DFT results

| compound | symmetry | case | functional | result | lab value |
|---|---|---|---|---|---|
| SrAs<sub>2</sub>P | No. 12 | - | HSE | calculated least direct gap 0.07 eV; calculated band gap with spin-orbit coupling 0.07 eV | - |
| chalcopyrite silver gallium telluride | - | - | r2SCAN+rVV10 | static dielectric constant 12.0 | static permittivity = 15 (chalcopyrite, in the basal plane) |
| monoclinic TbK3Cl6 | P21/c | (11-1) surface plane | r²SCAN | surface energy 0.22 J/m2 | - |
| Y<sub>4</sub>ZnTe<sub>3</sub> | No. 63 | - | r2SCAN+rVV10 | bulk modulus 64 GPa | - |